Calculated properties

According to GGA-PBEsol, Be at the Cu position in L12 Cu₃Au (Pm3̄m, No. 221) (site fraction 1/24) (remark: doubtful) has a density of states within about 0.4 eV of the Fermi energy of 0.304 states/eV per atom.
According to MS2, hexagonal NbBC (P6̄m2, No. 187) has a density of states within about 0.4 eV of the Fermi energy of 0.353 states/eV per atom.
At the GGA-PBEsol level, a neutral Mo-on-V antisite in V2WMoS8 (P-6m2) (36-atom cell) shows a density of states within about 0.4 eV of the Fermi energy of 0.379 states/eV per atom, a M_tot per cell of 0.000 μB and a largest local magnetic moment (spin contribution) of 0.000 μB.
According to HSE, the neutral As vacancy in hexagonal SnAu₂Ba₂As (P6̄m2, No. 187) (24-atom host supercell) (remark: doubtful) has a density of states within about 0.4 eV of the Fermi energy of 0.292 states/eV per atom.